Relaxed structures from a DFT study of an O vacancy near the interface of amorphous HfO2 on amorphous Al2O3

They can include metastable forms and reference structures, such as a clean host or a free molecule. Learned potentials proposed many of the starting structures, and made any amorphous part.

A periodic cell (Al52Hf40O157), relaxed in r2SCAN:
249
Lattice="11 0 0 0 11 0 0 0 23.3476" pbc="T T T"
Al 3.32 7.164 0.024
O 0.754 4.523 0.164
Hf 0.055 6.554 0.264
Hf 1.182 9.487 0.33
Hf 4.689 2.299 0.447
O 2.406 0.163 0.539
O 9.659 3.105 0.515
O 3.754 5.453 0.54
O 7.124 7.279 0.65
Hf 8.153 1.873 0.83
Hf 4.487 10.001 0.987
Hf 8.062 8.963 1.079
O 1.748 7.605 1.17
O 10.034 8.219 1.168
O 4.413 7.819 1.353
O 8.568 0.007 1.49
O 7.46 4.978 1.58
O 0.951 1.938 1.656
O 6.293 9.826 1.789
Hf 5.332 5.817 1.865
O 4.377 1.143 2.018
O 5.037 3.76 1.962
O 10.167 5.635 2.028
Hf 0.036 3.756 2.157
O 0.857 9.838 2.351
O 7.005 1.781 2.627
Hf 2.263 0.69 2.732
O 3.414 9.923 2.679
O 1.618 4.405 3.038
Hf 2.856 7.98 3.068
Hf 10.624 8.311 3.17
O 8.399 9.038 3.173
Hf 8.411 5.267 3.309
O 3.876 6.274 3.362
Hf 7.309 10.897 3.35
O 9.489 3.473 3.538
O 6.579 6.455 3.496
Hf 5.176 2.61 3.657
O 1.133 7.136 3.675
O 3.334 1.848 4.076
O 9.363 6.949 4.203
O 1.093 0.879 4.373
O 7.027 4.018 4.35
O 8.843 0.582 4.503
O 4.422 4.221 4.592
Hf 2.502 5.152 4.615
Hf 7.398 7.949 4.727
O 6.29 9.75 4.72
O 3.084 8.455 4.982
O 10.693 9.155 4.983
Hf 8.273 2.536 5.063
O 6.326 1.602 5.151
Hf 10.631 0.112 5.461
O 1.725 3.507 5.55
Hf 5.676 5.55 5.569
O 7.677 6.094 5.813
O 5.625 7.554 5.775
O 4.039 0.223 5.963
Hf 2.473 1.592 6.008
Hf 4.524 9.259 5.999
O 1.254 6.094 6.078
Hf 10.424 7.194 6.149
O 9.973 5.088 6.222
O 8.492 8.602 6.243
O 10.145 2.087 6.25
O 3.757 5.647 6.608
O 1.276 0.017 6.749
O 4.08 2.756 6.786
O 8.008 3.235 6.908
Hf 0.526 4.036 7.064
Hf 5.456 1.238 7.162
O 0.802 8.259 7.352
O 9.745 10.682 7.379
O 7.519 0.86 7.514
O 6.154 5.008 7.493
Hf 8.312 5.158 7.518
Hf 7.795 9.864 7.562
O 5.751 10.069 7.608
Hf 2.384 6.943 7.699
O 3.617 8.633 7.839
O 1.533 2.345 7.867
O 9.544 6.936 7.921
Hf 9.203 1.811 8.116
Hf 4.432 4.202 8.207
O 1.635 5.098 8.346
Hf 0.518 10.026 8.343
O 3.822 0.705 8.503
O 9.981 3.719 8.532
O 5.639 2.617 8.725
O 3.995 6.003 9.303
O 8.277 9.304 9.341
O 10.669 0.872 9.422
Hf 4.244 9.889 9.381
Hf 2.356 1.609 9.59
O 8.332 5.595 9.596
O 3.096 3.513 9.75
O 2.034 10.367 9.661
O 1.717 7.141 9.768
O 8.096 2.441 9.883
Hf 9.302 7.466 9.946
O 10.769 8.911 9.888
O 5.724 8.528 10.055
O 5.941 0.061 10.183
Hf 2.134 5.203 10.359
Hf 9.204 3.987 10.502
Hf 5.916 2.12 10.67
O 0.33 4.563 10.878
Hf 4.612 7.089 10.882
O 3.426 8.756 11.032
O 3.952 1.387 11.074
O 5.524 4.045 11.071
Hf 7.201 9.776 11.055
Hf 1.295 8.573 11.26
Hf 10.456 0.681 11.418
O 8.081 7.93 11.422
O 1.471 1.39 11.528
O 8.432 0.275 11.735
O 10.096 2.645 11.884
O 3.143 6.075 11.964
O 8.169 4.632 12.118
O 6.039 6.553 12.209
Al 6.433 4.82 12.299
O 0.11 9.98 12.254
Al 2.952 0.881 12.438
Al 0.258 3.854 12.503
O 6.648 2.052 12.645
Al 10.341 6.778 12.778
O 1.095 7.347 12.962
Al 7.303 7.566 13.023
O 6.702 9.294 13.002
Al 8.274 1.323 13.309
O 1.77 3.729 13.289
O 2.253 10.445 13.297
O 10.306 5.07 13.388
O 4.348 0.653 13.586
Al 2.697 6.626 13.647
O 10.029 0.751 13.674
O 8.855 7.137 13.802
Al 8.57 4.517 13.972
O 6.698 4.564 14.03
O 3.581 8.191 14.025
Al 0.518 10.663 13.976
Al 5.754 1.557 14.111
O 8.833 2.786 14.261
Al 3.678 10.037 14.336
O 7.141 0.507 14.547
O 4.373 5.768 14.475
Al 6.835 9.746 14.736
O 6.623 7.47 14.794
O 1.034 1.27 14.906
Al 10.38 2.101 14.982
Al 1.618 4.163 14.964
Al 4.856 7.446 15.029
Al 5.402 4.541 15.19
O 1.972 5.909 15.154
O 10.93 9.672 15.298
O 5.306 2.71 15.422
O 5.181 9.601 15.374
O 10.981 3.757 15.538
O 8.266 9.231 15.642
O 8.566 5.223 15.732
Al 8.346 7.33 15.653
O 3.175 10.887 15.823
O 2.643 3.226 16.031
Al 2.324 1.393 16.076
O 10.076 7.101 16.245
O 9.758 1.205 16.358
Al 9.362 10.422 16.411
Al 10.342 5.249 16.456
Al 0.119 8.468 16.572
O 4.278 7.284 16.697
O 5.881 4.908 16.893
Al 2.412 6.333 16.893
Al 4.409 10.324 17.039
Al 5.631 2.367 17.207
O 1.686 7.965 17.224
O 7.35 2.924 17.348
Al 7.697 4.83 17.302
O 0.843 5.528 17.381
O 7.448 7.075 17.387
O 5.448 0.684 17.542
O 8.073 0.046 17.632
Al 8.606 1.716 17.566
Al 5.696 7.579 17.741
O 10.373 9.689 17.696
O 2.561 1.585 17.789
Al 2.644 3.413 17.851
O 9.653 4.497 17.973
O 3.269 5.188 18.005
O 5.559 9.284 17.983
O 3.015 10.109 18.232
O 4.509 3.158 18.441
Al 5 4.978 18.503
Al 6.812 10.363 18.63
Al 2.163 8.712 18.742
O 1.217 3.554 18.959
Al 0.22 5.057 19.031
O 7.635 5.165 19.085
O 9.19 2.114 19.154
O 5.41 6.613 19.163
Al 8.031 7.041 19.241
Al 2.727 0.535 19.284
Al 10.721 10.399 19.275
O 7.626 8.926 19.443
O 9.735 6.995 19.542
O 0.891 0.66 19.56
Al 8.845 3.902 19.588
O 0.74 9.041 19.75
O 1.135 6.288 19.982
O 3.109 7.929 19.962
O 6.732 0.465 20.12
Al 1.019 2.326 20.208
O 2.779 2.022 20.318
O 5.374 4.477 20.305
Al 4.011 3.235 20.423
O 9.475 10.83 20.417
Al 8.292 1.327 20.535
Al 0.034 7.596 20.485
O 10.3 4.277 20.555
O 3.805 10.668 20.572
Al 2.717 6.32 20.785
O 7.868 3.091 20.875
Al 5.776 6.147 20.986
O 7.305 7.05 21.002
O 2.998 4.545 21.142
Al 7.283 8.793 21.163
Al 4.019 8.905 21.163
Al 5.317 0.332 21.28
O 5.1 2.272 21.446
O 5.693 9.409 21.561
Al 6.412 3.53 21.666
O 4.356 6.984 21.736
O 0.476 2.431 21.912
O 0.103 8.117 22.208
Al 9.54 10.681 22.161
O 8.473 1.06 22.329
Al 10.377 3.894 22.351
O 6.424 5.146 22.412
O 1.952 6.359 22.433
O 8.404 9.347 22.436
O 9.451 5.569 22.734
O 3.131 8.977 22.793
Al 2.505 4.572 22.908
O 0.08 10.981 22.91
O 5.172 0.413 23.059
O 2.821 2.805 23.24
Al 1.336 1.555 23.274
O 6.618 2.769 23.323
Al 7.787 5.769 23.341

A periodic cell (Al52Hf40O157, charge +1, net moment 1 μB), relaxed in r2SCAN:
249
Lattice="11 0 0 0 11 0 0 0 23.3476" pbc="T T T"
Al 3.317 7.165 0.019
O 0.765 4.518 0.151
Hf 0.061 6.557 0.234
Hf 1.2 9.503 0.337
Hf 4.702 2.297 0.437
O 2.429 0.17 0.541
O 9.681 3.084 0.514
O 3.763 5.456 0.532
O 7.123 7.264 0.626
Hf 8.18 1.848 0.807
Hf 4.521 9.993 0.97
O 10.063 8.231 1.143
Hf 8.078 8.944 1.083
O 1.751 7.609 1.172
O 4.43 7.83 1.329
O 8.6 10.985 1.478
O 7.492 4.974 1.568
O 0.995 1.937 1.678
Hf 5.368 5.822 1.838
O 6.323 9.826 1.795
O 4.418 1.154 2.013
O 5.076 3.762 1.955
O 10.207 5.652 2.017
Hf 0.087 3.771 2.144
O 0.889 9.852 2.356
O 7.08 1.773 2.633
Hf 2.353 0.718 2.746
O 3.45 9.933 2.663
O 1.662 4.396 3.047
Hf 2.901 7.993 3.063
Hf 10.675 8.306 3.132
O 8.451 9.021 3.163
Hf 8.444 5.257 3.3
O 3.917 6.278 3.32
Hf 7.39 10.886 3.352
O 9.553 3.479 3.528
O 6.614 6.445 3.494
Hf 5.287 2.632 3.653
O 1.191 7.159 3.697
O 3.472 1.835 4.128
O 9.421 6.946 4.189
O 7.098 3.979 4.344
O 1.261 0.847 4.441
O 8.962 0.548 4.483
O 4.516 4.226 4.611
Hf 2.611 5.159 4.591
Hf 7.459 7.923 4.72
O 6.35 9.742 4.71
Hf 8.383 2.508 5.035
O 3.2 8.496 4.969
O 10.781 9.136 4.968
O 6.438 1.571 5.156
Hf 10.757 0.087 5.457
O 1.898 3.516 5.573
Hf 5.732 5.536 5.648
O 7.753 6.059 5.795
O 5.746 7.567 5.845
O 1.336 6.061 6.038
Hf 4.64 9.273 5.994
O 4.167 0.254 6.063
Hf 2.616 1.623 6.065
Hf 10.528 7.188 6.079
O 10.285 2.067 6.17
O 10.066 5.098 6.166
O 8.572 8.623 6.201
O 3.831 5.821 6.498
O 1.415 0.013 6.829
O 8.119 3.189 6.898
O 4.319 2.806 6.986
Hf 0.65 4.127 7.026
Hf 5.642 1.234 7.16
O 0.914 8.207 7.313
O 9.9 10.61 7.394
O 7.723 0.817 7.464
Hf 8.441 5.122 7.493
O 6.295 4.994 7.552
Hf 2.559 6.951 7.623
Hf 7.915 9.832 7.564
O 5.88 10.103 7.669
O 1.597 2.414 7.841
O 3.708 8.683 7.828
O 9.577 6.974 7.862
Hf 9.424 1.783 8.044
Hf 0.646 9.932 8.335
O 10.079 3.765 8.433
O 1.53 5.329 8.393
O 3.892 0.757 8.639
Hf 4.853 4.031 8.587
O 5.977 2.366 8.903
O 4.156 5.901 9.311
O 10.958 0.802 9.363
O 8.399 9.254 9.377
Hf 4.306 9.903 9.393
Hf 2.261 1.593 9.565
O 8.497 5.538 9.598
O 3.134 3.499 9.699
O 2.123 10.335 9.733
O 2.222 7.305 9.921
Hf 9.393 7.434 9.851
O 0.003 8.656 9.929
O 8.752 2.162 9.956
O 5.818 8.448 10.004
Hf 2.251 5.253 10.28
O 5.869 10.949 10.396
Hf 9.467 3.949 10.507
O 0.581 4.208 10.689
O 5.628 3.996 10.783
Hf 5.626 1.904 10.863
Hf 4.569 7.138 10.872
Hf 7.238 9.627 11.084
O 3.743 1.497 11.231
O 3.655 8.953 11.215
Hf 10.202 0.813 11.281
Hf 1.548 8.89 11.344
O 1.287 1.598 11.499
O 8.369 7.883 11.515
O 8.256 0.274 11.769
O 3.209 5.966 12.018
O 6.137 6.5 12.037
O 10.123 2.672 12.061
O 8.245 4.474 12.072
Al 6.499 4.751 12.079
O 0.008 10.136 12.088
Al 0.78 3.298 12.226
Al 2.723 1.304 12.703
O 6.488 2.1 12.69
O 1.092 7.455 12.807
Al 10.66 6.372 12.867
Al 7.445 7.355 13
O 6.798 9.117 12.999
O 0.433 4.824 13.191
O 2.132 10.522 13.168
Al 8.136 1.342 13.33
O 2.172 3.019 13.326
O 8.989 6.405 13.615
Al 2.763 6.618 13.644
O 4.214 0.734 13.668
O 9.835 0.737 13.682
O 6.564 4.603 13.868
Al 0.351 10.689 13.88
Al 8.351 4.554 14.002
O 3.511 8.234 13.988
Al 5.629 1.588 14.197
Al 3.562 10.071 14.244
O 8.652 2.822 14.287
O 7.018 0.497 14.521
O 4.361 5.906 14.485
Al 1.482 4.111 14.713
Al 6.82 9.735 14.674
O 6.717 7.329 14.753
O 0.881 1.223 14.873
Al 10.226 2.116 14.937
Al 4.872 7.581 15.027
Al 5.367 4.646 15.146
O 1.934 5.856 15.069
O 10.839 9.63 15.197
O 5.158 9.532 15.279
O 5.223 2.84 15.393
O 10.833 3.782 15.42
O 8.225 9.184 15.599
O 8.418 5.197 15.801
O 3.039 10.806 15.774
Al 8.204 7.302 15.873
Al 2.199 1.357 16.041
O 2.418 3.212 15.98
O 9.983 7.077 16.193
O 9.644 1.203 16.328
Al 9.312 10.411 16.356
Al 10.241 5.186 16.458
Al 0.059 8.454 16.5
O 4.295 7.375 16.689
Al 2.276 6.273 16.817
O 5.846 4.918 16.887
Al 4.334 10.315 16.991
Al 5.503 2.416 17.158
O 1.626 7.933 17.151
O 5.285 0.745 17.291
Al 7.628 4.674 17.341
O 7.247 2.861 17.359
O 0.728 5.516 17.359
O 7.367 7.175 17.479
Al 8.506 1.657 17.567
O 10.343 9.691 17.627
O 8.006 10.976 17.606
O 2.487 1.564 17.747
Al 2.54 3.402 17.78
Al 5.62 7.636 17.812
O 3.198 5.191 17.898
O 9.584 4.396 17.953
O 5.532 9.356 18.013
O 2.964 10.084 18.202
O 4.41 3.179 18.416
Al 4.906 4.997 18.465
Al 2.124 8.669 18.685
Al 6.876 10.254 18.706
O 1.173 3.554 18.95
Al 0.161 5.056 19.038
O 9.13 2.062 19.135
O 7.612 5.136 19.081
O 5.332 6.603 19.181
Al 10.697 10.384 19.229
Al 2.69 0.519 19.25
Al 8.011 6.981 19.274
O 0.857 0.644 19.547
O 9.733 6.89 19.508
O 7.648 8.863 19.512
Al 8.821 3.851 19.594
O 0.686 9 19.672
O 3.068 7.929 19.943
O 1.123 6.266 19.966
O 6.709 0.442 20.091
Al 1.003 2.315 20.198
O 2.756 2.001 20.291
O 5.358 4.452 20.273
Al 3.982 3.221 20.389
O 9.453 10.787 20.388
Al 8.271 1.29 20.536
O 10.274 4.237 20.549
Al 0.012 7.57 20.454
O 3.788 10.656 20.539
Al 2.696 6.321 20.779
O 7.847 3.055 20.874
Al 5.73 6.106 20.988
O 7.28 6.986 21.02
O 2.989 4.543 21.122
Al 3.987 8.902 21.142
Al 7.256 8.727 21.224
Al 5.29 0.323 21.257
O 5.077 2.256 21.422
O 5.671 9.387 21.55
Al 6.389 3.504 21.649
O 4.33 6.98 21.721
O 0.487 2.422 21.911
Al 9.556 10.638 22.134
O 0.084 8.105 22.167
O 8.488 1.02 22.313
Al 10.385 3.877 22.351
O 6.385 5.111 22.421
O 1.947 6.359 22.429
O 8.404 9.318 22.439
O 9.453 5.551 22.721
O 3.123 8.977 22.782
Al 2.517 4.572 22.898
O 0.091 10.967 22.892
O 5.177 0.406 23.038
O 2.834 2.808 23.234
Al 1.356 1.558 23.281
O 6.632 2.735 23.305
Al 7.783 5.747 23.312

A periodic cell (Al52Hf40O157, charge +1, net moment 1 μB), relaxed in r2SCAN:
249
Lattice="11 0 0 0 11 0 0 0 23.3476" pbc="T T T"
Al 3.335 7.165 0.029
O 0.775 4.515 0.152
Hf 0.071 6.556 0.246
Hf 1.218 9.504 0.341
Hf 4.714 2.291 0.449
O 2.441 0.168 0.539
O 9.687 3.078 0.507
O 3.78 5.456 0.539
O 7.132 7.271 0.607
Hf 8.189 1.838 0.802
Hf 4.527 9.995 0.979
O 10.068 8.227 1.15
Hf 8.085 8.946 1.083
O 1.766 7.616 1.171
O 4.442 7.83 1.341
O 8.611 10.984 1.474
O 7.49 4.987 1.562
O 1 1.936 1.673
O 6.33 9.828 1.796
Hf 5.373 5.822 1.856
O 4.421 1.151 2.02
O 5.081 3.76 1.959
O 10.207 5.646 2.014
Hf 0.084 3.765 2.149
O 0.888 9.862 2.353
O 7.077 1.771 2.629
O 3.447 9.937 2.662
Hf 2.345 0.72 2.758
O 1.66 4.403 3.039
Hf 2.904 7.999 3.073
Hf 10.672 8.327 3.146
O 8.446 9.031 3.167
Hf 8.441 5.266 3.297
O 3.919 6.285 3.342
Hf 7.39 10.891 3.357
O 9.546 3.482 3.524
O 6.614 6.465 3.489
Hf 5.273 2.633 3.667
O 1.188 7.168 3.689
O 3.459 1.834 4.136
O 9.408 6.956 4.189
O 7.095 3.998 4.338
O 1.24 0.861 4.444
O 8.943 0.568 4.501
O 4.495 4.224 4.622
Hf 2.583 5.171 4.601
Hf 7.442 7.942 4.733
O 6.349 9.771 4.731
Hf 8.368 2.528 5.046
O 3.178 8.537 4.971
O 10.764 9.159 4.97
O 6.414 1.605 5.176
Hf 10.743 0.107 5.478
O 1.873 3.527 5.574
Hf 5.687 5.562 5.644
O 7.707 6.089 5.809
O 5.716 7.597 5.839
O 1.284 6.069 6.033
Hf 4.611 9.296 6.02
O 4.144 0.279 6.086
Hf 2.587 1.639 6.09
O 10.011 5.096 6.148
Hf 10.476 7.193 6.088
O 10.267 2.104 6.183
O 8.564 8.63 6.218
O 3.781 5.87 6.465
O 1.385 0.031 6.844
O 8.087 3.199 6.912
O 4.273 2.822 7.015
Hf 0.599 4.135 7.012
Hf 5.611 1.259 7.184
O 0.865 8.223 7.317
O 9.871 10.65 7.403
O 7.69 0.851 7.48
O 6.224 4.986 7.533
Hf 8.38 5.132 7.488
Hf 2.504 6.969 7.621
Hf 7.886 9.869 7.566
O 5.845 10.136 7.693
O 3.661 8.705 7.838
O 1.562 2.437 7.853
O 9.54 6.945 7.861
Hf 9.392 1.817 8.064
O 1.489 5.332 8.383
Hf 0.596 9.941 8.364
O 10.052 3.809 8.455
Hf 4.799 4.042 8.615
O 3.824 0.782 8.674
O 5.923 2.378 8.946
O 4.1 5.92 9.305
O 10.948 0.853 9.373
O 8.377 9.372 9.384
Hf 4.235 9.927 9.422
Hf 2.191 1.62 9.597
O 8.344 5.539 9.574
O 3.064 3.529 9.722
Hf 9.313 7.395 9.835
O 2.062 10.346 9.772
O 2.16 7.329 9.907
O 10.925 8.694 9.923
O 8.737 2.21 9.966
O 5.752 8.479 10.014
Hf 2.167 5.286 10.279
O 5.783 10.974 10.448
Hf 9.426 4.038 10.514
O 5.576 4.018 10.827
O 0.508 4.31 10.811
Hf 5.558 1.929 10.907
Hf 4.5 7.164 10.86
Hf 7.207 9.672 11.057
O 3.572 8.953 11.228
Hf 10.165 0.87 11.278
O 3.668 1.549 11.272
Hf 1.448 8.857 11.353
O 8.256 7.877 11.463
O 1.201 1.669 11.561
O 8.226 0.31 11.787
O 3.106 6.016 12.023
O 10.017 2.726 12.08
O 8.215 4.592 12.102
Al 6.452 4.792 12.107
O 6.031 6.521 12.06
O 10.969 10.162 12.076
Al 0.627 3.424 12.336
Al 2.639 1.369 12.734
O 6.467 2.124 12.721
Al 7.339 7.415 12.956
O 1.02 7.51 12.998
O 6.754 9.165 12.984
O 2.115 10.542 13.152
Al 8.123 1.358 13.343
O 2.084 3.153 13.335
O 0.128 4.89 13.425
O 4.142 0.814 13.72
O 9.836 0.757 13.684
Al 2.732 6.644 13.661
O 8.821 6.607 13.741
Al 10.679 6.584 13.761
Al 0.359 10.712 13.833
O 6.561 4.633 13.901
Al 8.351 4.545 13.968
O 3.482 8.251 14.01
Al 5.613 1.593 14.223
Al 3.533 10.096 14.235
O 8.663 2.83 14.326
O 7.009 0.497 14.536
O 4.313 5.9 14.494
O 6.627 7.378 14.742
Al 6.813 9.722 14.674
O 0.928 1.239 14.829
Al 1.494 4.085 14.791
Al 10.24 2.075 14.954
Al 4.833 7.593 15.025
O 1.899 5.849 15.093
Al 5.346 4.657 15.159
O 10.87 9.674 15.172
O 5.138 9.568 15.269
O 5.24 2.855 15.413
O 8.268 9.138 15.534
O 10.914 3.645 15.568
Al 8.258 7.22 15.636
O 10.292 7.018 15.682
O 8.517 5.2 15.789
O 3.012 10.77 15.793
Al 2.224 1.343 16.039
O 2.491 3.204 15.998
O 9.678 1.152 16.337
Al 9.327 10.364 16.337
Al 0.162 8.467 16.407
Al 10.294 5.048 16.477
O 4.329 7.363 16.698
Al 2.28 6.265 16.844
O 5.87 4.943 16.885
Al 4.365 10.293 16.968
O 1.68 7.941 17.136
Al 5.531 2.411 17.163
O 5.292 0.741 17.278
Al 7.652 4.72 17.341
O 7.276 2.872 17.355
O 0.693 5.576 17.399
O 7.513 7.1 17.381
Al 8.518 1.636 17.552
O 10.351 9.591 17.593
O 8.029 10.945 17.585
O 2.488 1.545 17.748
Al 5.731 7.601 17.738
Al 2.572 3.373 17.805
O 3.202 5.189 17.916
O 5.604 9.325 17.944
O 9.581 4.376 17.963
O 3.02 10.068 18.212
O 4.428 3.179 18.407
Al 4.923 5.007 18.465
Al 2.171 8.659 18.685
Al 6.908 10.222 18.693
O 1.169 3.559 18.939
O 9.149 2.03 19.123
Al 0.151 5.073 19.079
O 7.63 5.124 19.097
O 5.427 6.615 19.144
Al 2.708 0.502 19.249
Al 10.71 10.348 19.198
Al 8.055 6.952 19.262
O 0.864 0.62 19.528
O 9.786 6.848 19.483
O 7.679 8.818 19.482
Al 8.82 3.816 19.588
O 0.717 8.981 19.654
O 3.099 7.905 19.942
O 1.15 6.251 19.995
O 6.728 0.409 20.074
Al 1.004 2.301 20.18
O 2.762 2 20.268
O 5.349 4.465 20.26
Al 3.989 3.219 20.395
O 9.468 10.748 20.366
Al 8.284 1.262 20.523
Al 0.043 7.562 20.458
O 3.797 10.647 20.548
O 10.265 4.219 20.551
O 7.832 3.018 20.842
Al 2.724 6.309 20.799
Al 5.772 6.106 20.974
O 7.332 6.974 21.024
O 2.997 4.53 21.138
Al 4.014 8.887 21.142
Al 7.288 8.714 21.209
Al 5.307 0.31 21.253
O 5.09 2.245 21.404
O 5.701 9.376 21.519
Al 6.399 3.489 21.644
O 4.362 6.968 21.716
O 0.505 2.417 21.9
Al 9.58 10.624 22.12
O 0.093 8.101 22.164
O 8.516 1.011 22.298
Al 10.401 3.873 22.355
O 6.417 5.098 22.396
O 1.969 6.359 22.441
O 8.42 9.314 22.433
O 9.471 5.55 22.72
O 3.15 8.97 22.781
Al 2.529 4.568 22.913
O 0.11 10.961 22.878
O 5.19 0.397 23.034
O 2.85 2.803 23.237
Al 1.369 1.556 23.278
O 6.641 2.724 23.297
Al 7.794 5.752 23.303

A periodic cell (Al52Hf40O157, charge +2), relaxed in HSE06:
249
Lattice="11 0 0 0 11 0 0 0 23.3476" pbc="T T T"
Al 3.296 7.146 0.039
O 0.736 4.509 0.162
Hf 0.028 6.544 0.237
Hf 1.156 9.479 0.339
Hf 4.663 2.27 0.446
O 9.651 3.079 0.506
O 3.734 5.431 0.535
O 2.375 0.149 0.556
O 7.147 7.268 0.603
Hf 8.147 1.843 0.795
Hf 8.054 8.953 1.022
Hf 4.469 9.975 1.011
O 10.04 8.229 1.125
O 1.711 7.589 1.185
O 4.387 7.787 1.372
O 8.564 10.993 1.476
O 7.414 4.965 1.566
O 0.938 1.926 1.669
O 6.299 9.81 1.752
Hf 5.288 5.779 1.88
O 4.361 1.107 2.024
O 5.008 3.722 1.966
O 10.134 5.619 2.002
Hf 0.024 3.75 2.147
O 0.816 9.848 2.349
O 7.004 1.75 2.611
Hf 2.257 0.675 2.741
O 3.371 9.885 2.685
O 1.583 4.393 3.071
Hf 2.808 7.948 3.094
Hf 10.573 8.346 3.139
O 8.408 9.011 3.129
Hf 8.395 5.25 3.281
Hf 7.341 10.872 3.313
O 3.83 6.236 3.365
O 9.486 3.47 3.539
O 6.552 6.414 3.493
Hf 5.188 2.568 3.649
O 1.058 7.178 3.733
O 3.337 1.84 4.086
O 9.358 6.937 4.193
O 1.141 0.806 4.432
O 7.047 3.99 4.356
O 8.869 0.559 4.503
O 4.454 4.19 4.597
Hf 2.546 5.057 4.625
O 6.251 9.718 4.624
Hf 7.393 7.932 4.689
O 3.101 8.417 5.001
O 10.697 9.126 5.003
Hf 8.304 2.513 5.06
O 6.356 1.598 5.16
Hf 10.648 0.075 5.493
O 1.745 3.458 5.594
Hf 5.701 5.522 5.564
O 7.695 6.078 5.775
O 5.646 7.527 5.773
O 4.072 0.212 5.957
Hf 2.499 1.552 6.03
Hf 10.594 7.164 6.047
Hf 4.563 9.246 5.952
O 1.36 6.05 6.096
O 8.428 8.699 6.161
O 10.186 2.035 6.262
O 10.062 5.091 6.26
O 3.81 5.589 6.662
O 4.11 2.736 6.82
O 1.298 10.974 6.831
O 8.115 3.244 6.915
Hf 5.497 1.235 7.129
Hf 0.6 4.041 7.123
Hf 8.349 5.182 7.445
O 0.877 8.206 7.385
O 9.796 10.646 7.423
O 7.58 0.871 7.486
O 6.215 4.971 7.479
Hf 7.827 9.879 7.533
O 5.798 10.074 7.565
Hf 2.506 6.933 7.726
O 9.514 7.024 7.786
O 1.586 2.334 7.907
O 3.716 8.618 7.851
Hf 9.277 1.786 8.108
Hf 4.519 4.178 8.245
O 1.581 5.193 8.445
Hf 0.563 9.966 8.39
O 3.879 0.668 8.488
O 10.102 3.651 8.597
O 5.69 2.573 8.735
O 4.084 5.949 9.315
O 8.389 9.215 9.287
Hf 4.395 9.894 9.351
O 10.68 0.79 9.476
O 8.418 5.607 9.54
Hf 2.472 1.614 9.592
O 2.086 10.316 9.713
O 3.085 3.544 9.809
Hf 9.348 7.489 9.753
O 8.173 2.419 9.921
O 2.022 7.234 9.869
O 5.886 8.492 10.018
O 10.952 8.636 9.982
O 6.125 0.02 10.117
Hf 2.14 5.266 10.423
Hf 9.242 4.01 10.473
Hf 6.072 2.07 10.653
Hf 4.703 7.101 10.845
O 4.09 1.296 11.025
O 5.708 4.005 11.032
O 0.159 5.081 10.961
Hf 7.354 9.74 11.033
O 3.665 8.866 11.084
Hf 1.58 8.729 11.321
O 8.349 7.902 11.427
Hf 10.541 0.848 11.459
O 1.6 1.388 11.522
O 8.494 0.316 11.719
O 10.322 2.862 11.883
O 3.262 6.117 11.961
O 0.162 10.059 12.126
O 8.312 4.697 12.17
O 6.16 6.55 12.15
Al 3.066 0.773 12.348
Al 6.546 4.82 12.274
Al 0.148 4.313 12.576
O 6.655 1.994 12.684
O 1.09 7.355 12.892
O 6.79 9.266 12.941
Al 7.423 7.561 12.957
O 2.322 10.297 13.13
O 1.731 4.08 13.199
Al 8.252 1.245 13.335
O 4.331 0.615 13.605
Al 2.742 6.539 13.621
O 10.018 0.662 13.685
O 10.295 5.329 13.743
O 8.877 7.386 13.919
Al 0.552 10.526 13.873
Al 8.583 4.5 14.025
O 6.728 4.558 14.016
Al 10.64 7.178 14.029
O 3.585 8.123 14.011
Al 5.751 1.497 14.129
O 8.873 2.752 14.203
Al 3.684 9.955 14.304
O 4.365 5.71 14.482
O 7.135 0.429 14.566
Al 6.821 9.648 14.698
O 6.614 7.494 14.767
O 0.208 9.055 14.824
O 1.004 1.073 14.903
Al 10.382 2 14.948
Al 1.619 4.172 14.935
Al 4.848 7.395 15.022
O 1.925 5.945 15.147
Al 5.428 4.502 15.179
O 5.173 9.569 15.338
O 5.328 2.678 15.419
O 0.014 3.63 15.521
Al 8.269 7.327 15.688
O 8.24 9.236 15.72
O 8.544 5.225 15.766
O 3.133 10.791 15.778
O 2.623 3.157 15.947
Al 2.319 1.321 16.032
O 10.201 7.049 15.989
O 9.639 1.184 16.335
Al 10.334 5.116 16.423
Al 0.181 8.472 16.486
Al 9.081 10.488 16.574
O 4.266 7.264 16.682
O 5.879 4.917 16.876
Al 2.387 6.316 16.889
Al 4.378 10.279 17.009
Al 5.606 2.329 17.209
O 1.675 7.937 17.235
Al 7.672 4.816 17.331
O 0.799 5.496 17.349
O 7.308 2.93 17.371
O 7.449 7.077 17.378
O 5.413 0.644 17.532
O 10.436 9.782 17.468
Al 8.605 1.799 17.608
O 2.561 1.542 17.733
Al 5.673 7.558 17.735
O 8.006 0.133 17.784
Al 2.636 3.36 17.803
O 9.62 4.434 17.945
O 3.239 5.139 17.935
O 5.529 9.261 17.956
O 2.995 10.085 18.211
O 4.486 3.138 18.394
Al 4.959 4.953 18.473
Al 2.15 8.695 18.743
Al 6.702 10.375 18.679
O 1.204 3.518 18.913
Al 0.223 5.022 19.02
O 7.637 5.172 19.093
O 5.375 6.584 19.139
O 9.212 2.129 19.182
Al 10.712 10.412 19.187
Al 2.719 0.518 19.256
Al 8.001 7.036 19.253
O 7.573 8.927 19.422
O 0.883 0.65 19.51
O 9.713 7.001 19.474
Al 8.832 3.908 19.617
O 0.66 9.018 19.637
O 1.121 6.277 19.952
O 3.058 7.933 19.991
O 6.682 0.467 20.15
Al 1.005 2.31 20.188
O 2.765 2.012 20.266
O 5.334 4.456 20.273
O 9.463 10.808 20.342
Al 3.973 3.235 20.432
Al 0.005 7.582 20.443
Al 8.268 1.312 20.521
O 10.304 4.276 20.543
O 3.771 10.651 20.559
Al 2.684 6.317 20.806
O 7.831 3.072 20.854
Al 5.746 6.124 20.971
O 7.266 7.049 20.974
O 2.959 4.538 21.139
Al 7.244 8.789 21.147
Al 3.987 8.893 21.182
Al 5.265 0.321 21.294
O 5.05 2.269 21.459
O 5.66 9.4 21.548
Al 6.383 3.504 21.658
O 4.327 6.964 21.727
O 0.472 2.418 21.894
Al 9.555 10.655 22.089
O 0.086 8.094 22.159
O 8.501 1.041 22.293
Al 10.373 3.875 22.349
O 6.415 5.123 22.375
O 1.926 6.347 22.443
O 8.393 9.348 22.385
O 9.432 5.535 22.717
O 3.115 8.959 22.815
Al 2.482 4.554 22.909
O 0.079 10.957 22.866
O 5.116 0.387 23.059
O 2.799 2.788 23.237
Al 1.315 1.544 23.28
O 6.595 2.731 23.307
Al 7.767 5.737 23.329
